Computed values

formula	symmetry	system	theory	remark	minimum optical phonon frequency ω_min at the Γ point (imaginary modes negative) [cm^-1]
V5Pd	Cmmm	at 4.5 GPa	MEAM (force field)	doubtful: it relaxed to a cell whose proportions differ from the given one's by over 8%	141.5